Calculated properties

compound, system, functional, remark, result
hydrolytic cleavage of the silicon–nitrogen bond of the SiCN model compound SiF3-NHSi(CH3)3 by H2O in an aqueous medium, "+3 explicit H2O, pure H2O, associative", ωB97M-V/SMD//B3LYP-D4, this method missed its lab check, third-intermediate (adduct) electronic energy relative to the reactants at infinite separation -82.4 kJ/mol; electronic energy of the post-reaction complex with respect to the separated reactants -123.0 kJ/mol
"aqueous reaction Si(NH2)2(OH)-N(SiH3)2 + HF + H3PO4 (Si–N cleavage, silicon nitride cluster model)", "3 more waters included explicitly, 1 mol dm⁻³ etchant with its components already associated, proceeds associatively", ωB97M-V/SMD//B3LYP-D4, this method missed its lab check, "third-intermediate (adduct) electronic energy relative to the reactants at infinite separation -192.4 kJ/mol; ΔEel(separated reactants → TS4, Si–O scission) -135.1 kJ/mol; ΔE_elec of adduct IM4 relative to the isolated reactants -155.1 kJ/mol; electronic energy of the fifth transition state relative to the separated reactants (Si-O forms) -137.8 kJ/mol; ΔE_elec of the adduct Int5 relative to infinitely separated reactants -168.3 kJ/mol; electronic energy of the sixth transition state relative to the separated reactants (2 H transfers) -131.7 kJ/mol"
"splitting of the silicon–nitrogen bond of SiF2-NH in the SiF2NH(SiH2NH)3 ring, a molecular model of silicon nitride, on reaction with HF in water", "1 M etchant, 3 more waters treated explicitly, associative channel", ωB97M-V/SMD//B3LYP-D4, this method missed its lab check, "third-intermediate (adduct) electronic energy relative to the reactants at infinite separation -68.7 kJ/mol; ΔE_elec of adduct IM4 relative to the isolated reactants -67.8 kJ/mol; E(TS4) − E(separated reactants), 3 H transfers -45.1 kJ/mol; ΔE_elec of the adduct Int5 relative to infinitely separated reactants -135.3 kJ/mol; Eel(TS5, Si–N cleavage) − Eel(separated reactants) -89.1 kJ/mol; electronic energy of the post-reaction complex with respect to the separated reactants -121.4 kJ/mol"
"aqueous-phase rupture of the Si–O linkage by H2O, facilitated by H3PO4, in aluminum silicate modeled as the cluster SiF3-OAl(OH)2(H2O)", "1 M etchant, 3 more waters treated explicitly, associative channel", ωB97M-V/SMD//B3LYP-D4, "this method missed its lab check; includes the metal's uptake of water; the metal may hold too few waters; forms with a further bridge, which can be much lower, were left out", "third-intermediate (adduct) electronic energy relative to the reactants at infinite separation -124.0 kJ/mol; ΔEel(separated reactants → TS4, Si–O scission) -88.6 kJ/mol; electronic energy of the post-reaction complex with respect to the separated reactants -119.0 kJ/mol"
"hydrolysis of the Si-N bond of SiF2-NH in ring SiF2NH(SiH2NH)3, a cluster model of silicon nitride, in water", "+3 explicit H2O, pure H2O, associative", ωB97M-V/SMD//B3LYP-D4, this method missed its lab check, "third-intermediate (adduct) electronic energy relative to the reactants at infinite separation -61.3 kJ/mol; ΔEel(separated reactants → TS4, Si–N scission) -37.0 kJ/mol; electronic energy of the post-reaction complex with respect to the separated reactants -86.6 kJ/mol"
"aqueous reaction Si(NH2)3-N(SiH3)2 + HF + H3PO4 (Si–N cleavage, silicon nitride cluster model)", "3 more waters included explicitly, 1 mol dm⁻³ etchant with its components already associated, proceeds associatively", ωB97M-V/SMD//B3LYP-D4, this method missed its lab check, "third-intermediate (adduct) electronic energy relative to the reactants at infinite separation -253.8 kJ/mol; ΔEel(separated reactants → TS4, Si–F scission) -133.4 kJ/mol; ΔE_elec of adduct IM4 relative to the isolated reactants -135.2 kJ/mol; ΔE_elec of the adduct Int5 relative to infinitely separated reactants -169.4 kJ/mol; electronic energy of the sixth transition state relative to the separated reactants (H transfer) -161.7 kJ/mol; electronic energy of the sixth intermediate relative to the separated reactants (adduct) -204.1 kJ/mol"
reaction in which HF cleaves the B–O bond of the borosilicate glass model fragment B(OH)2-OSi(OH)3 in an aqueous medium, "1 further explicit water, etchant at 1 mol/L, associative path", ωB97M-V/SMD//B3LYP-D4, this method missed its lab check, "third-intermediate (adduct) electronic energy relative to the reactants at infinite separation -9.8 kJ/mol; ΔEel(separated reactants → TS4, B–O scission) -7.9 kJ/mol; electronic energy of the post-reaction complex with respect to the separated reactants -31.7 kJ/mol"